Calculated properties

Formula	Case	Functional	Remark	Result
the reaction HCOOH* → CHOH* + O* on Ru(0001) precovered with 2.5 acac per nm²	1.59 nm² cell, acac: acetylacetonate	rev-vdW-DF2	this method missed its lab check on clean surfaces' barriers; any barrier to entering the layer is left out	transition-state energy relative to the gas-phase reactant 0.06 eV
WOCl4* → WCl4* + O* on Si-terminated tetragonal WSi2(112) with 12.1 O/nm² preadsorbed	A = 1.24 nm²	rev-vdW-DF2	this method missed its lab check on clean surfaces' barriers; the barrier may be far too high, as the path may not begin at the reactant's lowest pose; the surface itself rearranges; the layer rearranges into a higher form than its reference, and a lower one may exist; may include a further rebuilding of the surface	transition-state energy relative to the gas-phase reactant 0.84 eV
the reaction RhCl(PF3)2* → Rh(PF3)2* + Cl* on Rh(100)	-	r²SCAN+rVV10//rev-vdW-DF2	the same calculation in rev-vdW-DF2 missed its lab check; it probably has a faster way to split	transition-state energy relative to the gas-phase reactant -4.33 eV
reaction Ru(tmm)(CO)3* → Ru(tmm)(CO)2* + CO* on Al-terminated RuAl(100) precovered with 14.9 Al per nm²	1.61 nm² cell, tmm: trimethylenemethane	rev-vdW-DF2	this method missed its lab check on clean surfaces' barriers; the saddle has no imaginary mode on a rigid slab; the surface itself rearranges; the layer is metastable	transition-state energy relative to the gas-phase reactant -2.18 eV
reaction Al(C2H5)3* → Al(C2H5)2* + C2H5* on Al/Ni-terminated NiAl(110) precovered with 2.4 dmap per nm²	1.64 nm² cell, dmap: 1-dimethylamino-2-propoxide	rev-vdW-DF2	this method missed its lab check on clean surfaces' barriers; the layer has a lower arrangement that the search missed; the saddle has no imaginary mode on a rigid slab; any barrier to entering the layer is left out	transition-state energy relative to the gas-phase reactant 0.13 eV
bond cleavage in HCOOH* to yield COOH* and H* on Ir(111) with an acetylacetonate adlayer of 3.1 ligands nm⁻²	1.61 nm² cell, acac: acetylacetonate	optB88-vdW//rev-vdW-DF2	the same calculation in rev-vdW-DF2 missed its lab check on clean surfaces' barriers; the layer has a lower arrangement that the search missed; counts from the reactant's rearranged layer; the top may be too high, as its layer is in a higher form than the reactant's; the search may have missed a lower arrangement of the layer; any barrier to entering the layer is left out	transition-state energy relative to the gas-phase reactant 0.18 eV
reaction AlH3(N(CH3)3)* → AlH2(N(CH3)3)* + H* on Al-terminated Al3Ti(110) precovered with 7.1 Br per nm²	A = 1.4 nm²	optB88-vdW//rev-vdW-DF2	the same calculation in rev-vdW-DF2 missed its lab check on clean surfaces' barriers; the layer has a lower arrangement that the search missed; the surface itself rearranges; the layer rearranges into a higher form than its reference, and a lower one may exist; the search may have missed a lower arrangement of the layer; may include a further rebuilding of the surface	transition-state energy relative to the gas-phase reactant -0.80 eV
the reaction AlH(CH3)2* → Al(CH3)2* + H* on Al-terminated θ-CuAl2(001) precovered with 2.2 hfac per nm²	1.83 nm² cell, hfac: hexafluoroacetylacetonate	RPBE//rev-vdW-DF2	the layer has a lower arrangement that the search missed; counts from the reactant's rearranged layer; the search may have missed a lower arrangement of the layer	transition-state energy relative to the gas-phase reactant 0.27 eV
transfer of one hydrogen atom from Si3H8* to the surface, leaving SiH3SiHSiH3*, on NiSi(111) (Ni/Si-terminated, 8.6 preadsorbed CO/nm²)	A = 1.16 nm²	RPBE//rev-vdW-DF2	the barrier may be too high, as the path starts above the reactants' lowest state; the surface itself rearranges; the layer rearranges into a higher form than its reference, and a lower one may exist	transition-state energy relative to the gas-phase reactant 3.03 eV
reaction Mo((CH3)3CN)2Cl2* → Mo((CH3)3CN)2Cl* + Cl* on Mo(110) precovered with 6.8 Cl per nm²	A = 1.75 nm²	optB88-vdW//rev-vdW-DF2	the same calculation in rev-vdW-DF2 missed its lab check on clean surfaces' barriers; an earlier saddle may be higher	transition-state energy relative to the gas-phase reactant -1.74 eV
reaction Al(CH3)2Cl* → Al(CH3)Cl* + CH3* on Al/Ir-terminated IrAl(110) precovered with 9.8 F per nm²	A = 1.02 nm²	RPBE//rev-vdW-DF2	the layer has a lower arrangement that the search missed; the barrier may be too high, as the path starts above the reactants' lowest state; the saddle has no imaginary mode on a rigid slab; the surface itself rearranges; the layer rearranges into a higher form than its reference, and a lower one may exist; the search may have missed a lower arrangement of the layer; may include a further rebuilding of the surface; an earlier saddle may be higher; further bonds break past the saddle	transition-state energy relative to the gas-phase reactant -0.51 eV
Si2Cl6* ⟶ SiCl2SiCl3* + Cl* on a 8.1 nm⁻² Cl-precovered, Si-terminated CoSi2(111) surface	A = 1.12 nm²	r²SCAN+rVV10//rev-vdW-DF2	the same calculation in rev-vdW-DF2 missed its lab check on clean surfaces' barriers; the saddle has no imaginary mode on a rigid slab; the surface itself rearranges; the layer rearranges into a higher form than its reference, and a lower one may exist; the saddle is mainly another motion than the bond's breaking	transition-state energy relative to the gas-phase reactant 3.83 eV; transition-state destabilisation relative to the clean surface, both energies referenced to the gas (positive = less stable) 3.51 eV